DFT results

Q: What does r2SCAN+rVV10 give for the reaction Hf(OtBu)4 → Hf(OtBu)3* + OtBu* (Hf(OtBu)4 = tetrakis(tert-butoxo)hafnium) at a full inhibitor layer of ethanol (bound by EtOH → C2H5O* + ½ H2; 4.7 per nm²), less one molecule per cell, on bare Cu(111) (1.48 nm² cell) (remark: includes a rearrangement of the surface; the inhibitors move aside, over an unknown barrier)?
A: The Bader charge of the reacting Cu atom at the transition state is 0.33 e, the Bader charge of the reacting Hf atom at the transition state is 2.63 e and the Bader charge of the reacting O atom at the transition state is -1.13 e.